Within r²SCAN+rVV10, the etch step (*O)SiF3 + HF(g) → *OH + SiF4(g) (HF breaking the last Si-O back bond; once the site has reacted with 2 HF) on (10-10) α-quartz SiO2 bearing 7.6 vicinal OH groups per nm² (1.31 nm² slab model) is found to have a ZPE correction to the activation energy from the adsorbed state of -0.08 eV, a ZPE(TS) − ZPE(separated reactants) of 0.01 eV, a ZPE correction to the reactant adsorption energy of 0.09 eV and a zero-point energy correction to the reaction energy from separated reactants to separated products of 0.08 eV.
C on the O site in hexagonal La2O3 (M_tot = 1 μ_B at q = -1, M_tot = 0 μ_B at q = -2) was studied in HISS (remark: such barriers missed their lab check, and real ones can be far lower), where its classical electron capture barrier at charge -1 from the configuration coordinate diagram equals 0.19 eV and its Marcus-theory energy barrier to electron capture, initial charge -1 equals 0.19 eV.
Within RPBE, PH3 adsorbed on bare RuO2(110) (coverage 0.85 per nm², reacted: split into PH2 (on O and Ru) and H (on Ru), 1 P-H bond opened) (remark: the same calculation in r2SCAN+rVV10 missed its lab check; the slab's magnetism is unchecked; other products may be lower) is found to have a ΔE_ads, reactive, from the gas phase (exothermic < 0) of -1.14 eV.
Within r²SCAN on r²SCAN+rVV10 geometries, a C atom (bonded to N and 3 C; one of 2 alike) of intact adsorbed SiH2(NHtBu)2 on surface-hydroxylated m-ZrO2(-111) (4.5 OH_br/nm²) (coverage = 0.75/nm2) (remark: a bond of the surface opens) is found to have an atoms-in-molecules (AIM) charge on C in the ground state of 0.41 e, a Bader charge of C with the core hole (hole charge included) of -0.70 e, a change in adsorbate Bader electron population from the ground state to the core-hole state (overestimates electron transfer) of 0.14 and a range of initial-state C 1s core-level shifts among like atoms (max − min) of 0.16 eV.
Within r²SCAN+rVV10, the band of the Hf-Cl stretch of Cl bonded to Hf (mixed with the antisymmetric Hf-O stretch of OH bonded to two Hf; one mode per cell) at the reacting site after the step O-H* + HfCl4 → O-HfCl3* + HCl on amorphous HfO2 with 6.7 OH per nm² (1.2 nm² cell) (remark: not checked against measurements; one small patch, and a learned potential made the glass; the product may have lower forms; less sure, as it couples to atoms that were held) is found to have an out-of-plane IR intensity per cell of 21 km/mol.
NO adsorbed on Mo(110) precovered with 1.1 PhMe per nm² (lateral cell area: 1.75 nm²) was studied in rev-vdW-DF2 (remark: this method missed its lab check on clean surfaces; the clean surface's cell may differ in width), where its ΔΔE_ads vs. clean surface (positive = weaker binding) equals -0.04 eV.
Within TASK, the Si-site vacancy in the interface region of Al2O3 on a 4H-SiC(0001) substrate (3.3 Å inside 4H-SiC from interface 1, where its Si face (0001) meets Al2O3, site bonded to 4 C) (remark: one site in one model; shallow levels aren't counted; the defect moves or rebonds away from this site) is found to have a most stable defect charge state at the valence-band edge of 4H-SiC of 2 e and a stable charge state for EF at the 4H-SiC conduction band minimum of -4 e.
Within r²SCAN, the O atom (of those within 4 Å) whose 1s level changes most at an O vacancy holding one H (charge -1; with two electrons trapped on metals) in low-density amorphous InGaZnO4 (5.24 g/cm³) (remark: such values missed their lab check; a learned potential made the glass; some sites may ionize in a larger cell; some sites include a lasting rearrangement of the glass; most sites are probably less stable than at charge +1) is found to have an average absolute ¹⁷O quadrupole coupling constant C_Q for the 4 sites where O is bonded to 2 In and 1 Ga of 5.10 MHz, an average absolute ¹⁷O quadrupole coupling constant C_Q for the 4 sites where O is bonded to 2 In and 2 Zn of 2.51 MHz and an average absolute quadrupolar coupling constant C_Q of O-17, 5 sites bonded to 1 In, 1 Ga and 1 Zn of 4.81 MHz.
the transition state of the gas-phase abstraction Mo((CH3)3CN)2(N(CH3)2)2 + OH → Mo(CH3C(CH2)(CH3)N)((CH3)3CN)(N(CH3)2)2 + H2O (doublet path) was studied in ωB97X-D3(BJ), where its absolute value of the imaginary frequency equals 1232 1/cm, its Hirshfeld charge of the first reactant fragment equals 0.15 e and its α minus β electron population on the first reactant's atoms equals 0.41.
the reaction BH3* → BH2* + H* on Ru(0001) precovered with 11.8 F per nm² (1.02 nm² cell) was studied in harmonic transition-state theory on rev-vdW-DF2 (remark: this method missed its lab check on clean surfaces' barriers; the barrier may be too high, as the path starts above the reactants' lowest state), where its log10 of the reverse rate coefficient in s⁻¹ per surface site at 300 °C, for unit coverages of the reacting species equals 5.3.
Within PBEsol ΔSCF on r²SCAN+rVV10 geometries, a C atom (bonded to O and 2 C; one of 6 alike) of intact adsorbed In(acac)3 on hydroxylated α-Al2O3(0001), with 15.3 bridging OH per nm² (coverage 0.73 per nm²) (remark: its lab check passed, but had no case like this; less sure, as electrons probably drifted into a level that the hole pulls down) is found to have an EB(C 1s) (adsorbate-free surface E_vac = 0, calibrated to one experimental line) of 291.30 eV.
Within rev-vdW-DF2, SiH2I adsorbed on Si-terminated tetragonal MoSi2(112) precovered with 1.8 C6H6 per nm² (1.65 nm² cell) (remark: this method missed its lab check on clean surfaces) is found to have a formation energy E_f with respect to gaseous SiH4, HI and H2 of -1.70 eV.
A Si atom (in a molecule with no bond to the surface; bonded to N and 3 C; one of 2 alike) of intact adsorbed SiMe3(NHSiMe3) on clean Ir(111) (coverage = 0.98/nm2) was studied in RPBE ΔSCF on r²SCAN+rVV10 geometries (remark: not checked against measurements; at best metastable, as a reacted form is lower), where its core-level Si 2p3/2 binding-energy shift (relative to Si bonded to N and 3 C in gaseous SiMe3(NHSiMe3), after adding the adsorbate-free surface's work function) equals -0.70 eV.
Within LAK on r²SCAN geometries, SiGe (F-43m) at a substitutional O doping level of 3.7×10²⁰ cm⁻³ (Si-site dopant fraction x = 1.56%) (non-SOC calculation, atomically ordered alloy, regular array of charge-neutral dopants, local symmetry 3m, undoped lattice constants from r2SCAN) (remark: not checked against measurements; another form is close in energy, and other methods may prefer it; other states lie between the host-like edges) is found to have a computed doping-induced change in the separation of the host-like conduction and valence band edges of 0.096 eV.
Within optB88-vdW//rev-vdW-DF2, CO on Al/Cu-terminated θ-CuAl2(101) (remark: the same calculation in rev-vdW-DF2 missed its lab check) is found to have an adsorption energy E_ads (negative = bound) of -0.67 eV and a formation energy E_f with respect to gaseous CH4, H2O and H2 of 1.96 eV.
Within HISS, substitutional carbon (C_O) with additional hydrogen near the a-Al2O3/a-InGaZnO4 heterointerface (in the amorphous InGaZnO4, 6.3 Å away from interface 2) (remark: one site in one model; includes a wider rearrangement of the stack; an unsure charge correction; the passivant doesn't stay bonded at the defect; not checked against measurements) is found to have a dissociation energy for release of a free H atom, defect charge q = +4 in both initial and final states of -0.12 eV.
scandium-doped HfO2, antipolar orthorhombic phase (Pbca), 6.25% of cation sites doped, 1.56% of oxygen sites vacant as compensation (+1% biaxial strain relative to the polar phase's (111) plane, lowest-energy orientation for this phase, one Hf30Sc2O63 SQS cell) was studied in r²SCAN (remark: not checked against measurements), where its relative energy (polar Pca2_1 film = 0) equals -4.9 meV per formula unit.
Within r²SCAN+rVV10, a short-circuited Cu(001)/PbTiO3(001)/Cu(001) capacitor with a tetragonal P4mm film (N = 17 cation planes, TiO2-ended film, epitaxially strained fcc Cu electrodes, abrupt interfaces, one polar domain) (remark: not checked against measurements) is found to have a bulk ⟨Δz⟩ (mean out-of-plane polar cation–anion offset) of 0.41 angstrom.
Within HSE06, vacant O site near the boundary between non-crystalline HfO2 and non-crystalline InGaZn4O7 (in the amorphous InGaZn4O7, 0.6 Å away from interface 1) (remark: one site in one model; one charge is only metastable; the defect moves or rebonds away from this site; a lower state of another sort isn't counted; a lower structure may be missing; this method missed its lab check) is found to have a defect level (+2/+1) above EV of a-InGaZn4O7 of 3.78 eV.
Within r²SCAN-D4//ωB97X-D3(BJ), the gas-phase dissociative electron attachment e⁻ + SeMePh → SePh + CH3⁻ (remark: not checked against measurements) is found to have an Eth (thermochemical, 0 K) of 2.44 eV.
Within PW6B95-D3(BJ)//ωB97X-D3(BJ) (ωB97X-V for some structures), the gas-phase ligand exchange CoCp2 + Al(CH3)3 → Co(CH3)Cp + Al(CH3)2Cp (remark: not checked against measurements; spin-contaminated) is found to have a H(TS) − H(separated reactants) at 298 K, doublet path, step 2 of 2 of 72.9 kJ/mol.
a single Ag adatom on single-layer MoS2 with its in-plane lattice constant expanded by 3% in both directions was studied in r²SCAN+rVV10, where its shortest interatomic distance to S at the top of the lowest hopping barrier equals 2.57 angstrom, its saddle-point height over the outermost atom of the clean surface, lowest-energy hopping path equals 1.98 angstrom, its QTAIM (Bader) charge at the saddle point of the lowest-barrier hop equals 0.35 e and its adatom local spin magnetic moment, magnitude, by Hirshfeld analysis at the saddle of the minimum-barrier hop equals 0.32 μ_B.
The H interstitial adjacent to Ga on the Si site in 4H-SiC (#186) (charge-state-specific ground-state geometry) was studied in DD-r²SCAN (remark: the pair may not be bound; not checked against measurements), where its relaxation volume at charge -2, Fermi level at the top of the valence band equals 7.5 Å^3, its relaxation volume ΔV_rel of the -2 charge state, Fermi energy at the conduction band edge equals 6.5 Å^3, its biaxial strain coefficient of the formation energy ((001) plane, tensile strain positive) in charge state -2, Fermi energy at the valence-band maximum equals -102 meV/%, its strain sensitivity of the defect formation energy under [100] uniaxial tensile stress, signed minimum over orientations (q = -2, Fermi level at VBM) equals -45 meV/% and its upper limit over orientations of the formation energy vs. tensile strain slope, uniaxial stress along [100], charge -2, Fermi energy at the valence band edge equals -39 meV/%.
Within harmonic transition-state theory on RPBE//rev-vdW-DF2, CH2C* → CHC* + H* over the clean Al-terminated D023-ZrAl3(110) surface is found to have a log10 of the forward rate constant in s⁻¹ at 200 °C of 1.4, a log10 of the forward rate constant in s⁻¹ at 300 °C of 3.5, a log10 of the forward rate constant in s⁻¹ at 400 °C of 4.9 and a log10 of the reverse rate coefficient in s⁻¹ per surface site at 300 °C, for unit coverages of the reacting species of 7.6.